Simulation summary

wurtzite GaN with Ca on 8.33% of the cation sites and Si on 8.33% of the cation sites, (0001) film at 0% biaxial strain, one quasi-random Ga40Ca4Si4N48 cell; r²SCAN+rVV10; mean Born effective charge of N (perpendicular to c): -2.65 e; mean Born effective charge of N (along c): -2.78 e